Computed values

[r²SCAN on r²SCAN+rVV10 geometries] Nb2O5 glass, one Kr atom, closest guest–host pair Kr···O at 2.62 Å, in one cell's bottleneck centred 1.54 Å from the nearest atom of the glass without the guest (remark: not checked against measurements; a learned potential made the glass; bonds of the glass change; the gas only turns or shifts at the saddle): barrier to permeation (highest point of the easiest path through the glass, relative to the free gas) = 3.14 eV, barrier to diffusion (highest point of the easiest path through the glass, relative to the lowest site) = 2.92 eV
[r²SCAN on r²SCAN+rVV10 geometries] aminated m-HfO2(001) surface with bridging NH2 and bridging OH coverages of 3.8 and 3.8 nm⁻², respectively, Mo atom (in ClMoO2; bonded to 2 O and Cl, and to N and O of the surface) of the adsorbed product of the step N-H* + MoO2Cl2 → N-MoO2Cl* + HCl, adsorbed at an areal density of 0.95/nm² (remark: the surface is metastable, as it has a lower form; the product may have lower forms): Bader charge of Mo (ground state) = 2.54 e
[r2SCAN] amorphous Ga-Zn-O with Ga:Zn = 5:1, Ga atom (bonded to 5 O; 2.55 Å from the defect) at interstitial H (charge -1; as a hydroxyl; nearest metals Ga at 2.4 Å, Ga at 2.5 Å, Ga at 2.5 Å, Ga at 2.7 Å and Ga at 2.9 Å) (remark: such values missed their lab check; a learned potential made the glass; metals trap two of the electrons; includes a lasting rearrangement of the glass): quadrupole coupling C_Q of ⁷¹Ga = 20.6 MHz, field-gradient asymmetry η = 0.72
[RPBE ΔSCF on r²SCAN+rVV10 geometries] Ir(111), with a quarter layer of O in fcc hollows (2×2), F atom (bonded to Ta, and to Ir of the surface; one of 2 alike) of intact adsorbed TaF5, coverage 0.98 per nm² (remark: its lab check passed, but had no case like this; a bond of the surface opens): core-level F 1s binding energy (from the Fermi level, calibrated to one measured line) = 683.59 eV
[optB88-vdW//rev-vdW-DF2] H2 on IrSi(011) (axes b < a < c), Si termination, precovered with 12.7 H per nm², cell cross-section 1.57 nm^2 (remark: the same calculation in rev-vdW-DF2 missed its lab check on clean surfaces): adsorption energy (negative if bound) = -0.09 eV, change in adsorption energy from the clean surface (positive if weaker) = -0.02 eV
[r2SCAN] amorphous In-Ga-Zn-O (In:Ga:Zn = 10:1:1), Zn atom (bonded to 5 O; to 4 O without the defect; 3.37 Å from the defect) at interstitial H (charge -1; as a hydroxyl; nearest metals Ga at 2.5 Å, In at 2.7 Å, In at 2.9 Å, In at 2.9 Å and In at 2.9 Å) (remark: such values missed their lab check; a learned potential made the glass; metals trap two of the electrons, and in HSE06 such forms are almost never as stable as charge +1): quadrupole coupling C_Q of ⁶⁷Zn = -14.8 MHz, field-gradient asymmetry η = 0.28
[r2SCAN] fcc rhodium(111) electrodes sandwiching roughly 10 Å of melt-quenched Ti2ON, most stable of 3 small sampled cells, bottom-to-top order, close-packed rows aligned, the two electrodes aligned (remark: this method missed its lab check; a learned potential made the glass): rigid work of separation (at the weakest rigid cut) = 3.46 J/m², relaxed work of separation (at the weakest rigid cut) = 3.27 J/m², rigid work of separation (between the lower Rh and the Ti2ON) = 5.76 J/m², rigid work of separation (between the Ti2ON and the upper Rh) = 5.02 J/m²
[rev-vdW-DF2//r²SCAN+rVV10] fluorinated m-ZrO2(-111) with 18.0 F/nm², reaction Zr* + 4 F* + 4 SiCl4(g) → Zr vacancy + ZrCl4(g) + 4 SiFCl3(g) at a top Zr atom (originally bonded to 6 F; already out on the surface, 6.4 Å from its lattice site), reconstructed surface, 1.33 nm² cell (remark: r2SCAN+rVV10 missed its lab check on which materials etch; the surface has many rebuilt forms, and lower ones may exist; the surface is metastable, as it has a lower form): overall reaction energy per atom removed = 0.98 eV
[harmonic transition-state theory on r²SCAN+rVV10//rev-vdW-DF2] elementary step Ni(CH2CHCH2)2(ads) → Ni(CH2CHCH2)(CH2CCH2)(ads) + H(ads) on N(CH3)2-precovered (2.9 nm⁻²) δ-Ni2Si(100) with Ni termination, indexed in the b < a < c setting, cell cross-section 1.05 nm^2 (remark: the same calculation in rev-vdW-DF2 missed its lab check on clean surfaces' barriers; the layer rearranges into a higher form than its reference, and a lower one may exist; an adsorbed state may be short-lived; may be too fast, as any rise to the separated fragments isn't counted): log10 of the forward rate constant in s⁻¹ (200 °C) = 6.5, log10 of the forward rate constant in s⁻¹ (300 °C) = 7.7, log10 of the forward rate constant in s⁻¹ (400 °C) = 8.6
[HSE06 (partly with r²SCAN force constants) + T-matrix] rutile stannic oxide, Ge substituting for Sn (GeSn), uncharged (remark: not checked against measurements): lowest resonant phonon-scattering frequency (sharp or broad, from the scattering phase shifts) = 4.2 THz
[r2SCAN] GaAs (gallium(III) arsenide) [F-43m], ordered alloy with Cd on 1 of 8 Ga sites, cell formula Ga7CdAs8, SG F-43m, charge 0, shear plane (111), shear direction [11-2], other σ_ij = 0: strain normal to the plane (at 42% shear strain) = -1.7 %, strain normal to the plane (at 45.5% shear strain) = -2.0 %
[harmonic transition-state theory on RPBE//rev-vdW-DF2] the reaction MoH2Cp2* → MoHCp2* + H* on Mo(321) precovered with 10.8 NH per nm², 1.67 nm² cell (remark: no saddle, as the path falls straight to the products; may be too fast, as any rise to the separated fragments isn't counted): log10 of the reaction probability per collision from the gas (300 °C, if the layer doesn't block it) = -28.1